orthorhombic SrIrIn3Ga (space group Pmma, no. 51) by r2SCAN (remark: metallic, and in good metals electrons carry most of the heat) → bulk-to-shear modulus ratio 1.75, longitudinal sound velocity 3.80 km s⁻¹, transverse acoustic velocity 2.16 km s⁻¹, mean acoustic wave velocity 2.40 km s⁻¹, T_Debye 252 K, theoretical minimum κL 0.56 W/mK
rhombohedral SrNi2Zn (space group R-3m, no. 166) by r2SCAN → (ρλ)_max (worst transport axis) 31.5 ×10⁻¹⁶ Ω m²
hexagonal Co2Al5 (space group P6_3/mmc, no. 194) by r2SCAN → optical reflectivity R at 450 nm 46 %, optical reflectivity R at 550 nm 52 %, optical reflectivity R at 633 nm 53 %, optical reflectivity R at 650 nm 52 %
monoclinic SrRuAl11 (space group C2/m, no. 12) by r2SCAN → ratio of absorption cross-section to particle volume for a small sphere suspended in water at wavelengths of 400 to 700 nm 9.4 μm²/μm³, ratio of absorption cross-section to particle volume for a small sphere suspended in water at wavelengths of 700 to 1350 nm 2.8 μm²/μm³